Computed values

Within r2SCAN+rVV10, rhombohedral Sc3Ti5N8 (R-3m) is found to have a bulk modulus K of 268 GPa. hexagonal antiperovskite Ba3SbN was studied in r2SCAN, harmonic, where its min. optical phonon freq. at Γ (DFT-r2SCAN, neg. if imag.) equals 30 1/cm, its max. phonon frequency at q = 0 (r2SCAN, without NAC) equals 447 1/cm, its lowest phonon frequency at cell-doubling wave vectors from r2SCAN (negative values denote imaginary modes) equals 6 1/cm, its most negative vibrational frequency with the r2SCAN meta-GGA (0 if all frequencies are real) equals 0 1/cm, its phonon cutoff frequency from r2SCAN equals 447 1/cm and its first moment of the normalized r2SCAN phonon density of states equals 122 1/cm. monoclinic CaLaFeSnO6 (Pc) was studied in r2SCAN+U, where its theoretical density equals 6.01 g cm⁻³ and its decomposition energy ΔE_d (compound minus competing phases) equals 30 meV atom⁻¹. tetragonal NbMn2Pd9 (P4/mmm) was studied in r2SCAN (remark: the magnetic order is undecided), where its magnetic moment equals 0.00 μB per atom.